DFT results

B3LYP run on thallium arsenic selenide (R3m, no. 160), substitutional Ti impurity at the Tl site, 1 of 12 replaced finished: calculated widest DOS gap near the Fermi level EF = 1.645 eV, calculated gap between the highest occupied and lowest unoccupied levels = 1.645 eV, net spin magnetisation per cell = 1 Bohr magnetons, largest atomic spin magnetic moment = 0.771 Bohr magnetons [experiment: undoped Tl3AsSe3 (R3m): band gap 1.3 eV]
DFT-LDA run on TaMoS3Se (P3m1, no. 156) finished: DOS within ~0.4 eV of EF = 0.358 states/eV per atom
DFT (PBE) run on ordered Zr0.5Ti0.5Si (P21/m, no. 11), (010) surface plane, 5.6-Å-thick slab finished: DOS within ~0.2 eV of EF = 0.530 states/eV per atom
SCAN run on SrSiN2 (P21/c) (remark: doubtful: it includes the strain energy of another functional's geometry) finished: E_form = -1.44 eV per atom
MS2 run on Nb3In (Pm-3n, no. 223) finished: DOS within ~0.4 eV of EF = 1.303 states/eV per atom
DFT (PBEsol) run on BaPtZnGa (R3m), (11-20) surface, 8.8 Å film finished: DOS within ~0.2 eV of EF = 0.671 states/eV per atom
DFT (PBEsol) run on FeCoNi (P3m1), (11-20) surface, 6.2 Å film finished: average nearest-neighbour interatomic distance = 2.366 angstrom, separation of the film's two opposite outermost atomic planes = 4.928 angstrom, minimum atomic pair distance r_min = 2.309 angstrom
rev-vdW-DF2 run on ZrPtSSe3 (P3m1, no. 156) finished: DOS within ~0.4 eV of EF = 0.153 states/eV per atom